First-principles data

crystal  space group  case  theory  result
Cs₂TiF₂I₄  C2/m  in the unit cell of Cs₂TiF₂Br₄  GGA-PBEsol  calculated band gap 0.39 eV
ScGa₂AlN₄  Pm  [100]–[010] shear strain: +6.75%  GW (G0W0@PBE)  calculated smallest direct gap 3.692 eV